Computed values

Q: What does PET-MAD-S 1.6 (machine-learned potential) give for Ta5W4Pd (P4/mmm, No. 123)?
A: The lowest zone-centre optic mode frequency (negative when imaginary) is 42.01 cm-1.

Q: What does r2SCAN+D3(BJ) give for a neutral Ge interstitial in VGeO4 (I-4) (30-atom cell)?
A: The calculated widest gap in the density of states around EF is 1.562 eV and the calculated gap between the highest occupied and lowest unoccupied levels is 0.478 eV.

Q: What does optB88-vdW give for Hf2TaIr (P4/mmm, No. 123)?
A: The DOS within ~0.4 eV of EF is 0.850 states/eV per atom.

Task: estimate the r2SCAN+D4 result for P substituting for O (site 3 of 3) in MgSeO4 (Pnma) (1 in 32).
Answer: energy of substitution 5.25 eV

Task: estimate the HSE06 result for gallium substituting for tin (Ga_{Sn}) (site 1 of 3) in Sn3Ge13 (Cm, No. 8) (substituted fraction x = 1/6) (remark: doubtful: it includes the strain energy of another functional's geometry).
Answer: energy of substitution -0.09 eV

Task: estimate the r2SCAN result for InGa3Al4SbAs7 (P1, No. 1).
Answer: conduction-band effective mass 0.09 m_0

Task: estimate the PBEsol result for TaCuZn2 (P4mm, No. 99).
Answer: C13 119.3 GPa, C33 168.6 GPa, C44 105.5 GPa, ν (Hill average) 0.305, longitudinal wave velocity of the polycrystalline aggregate 4.562 km/s and vt (polycrystal) 2.416 km/s

Q: What does TM give for a 2D form of CrSeI (P21/m, No. 11) (1L)?
A: The conduction band minimum below the vacuum level is 4.28 eV.